We ran r2SCAN on Ca3As2P (#189) (+1.5% uniaxial strain along [0001]) and found that its volume is 25.8 Å³/atom.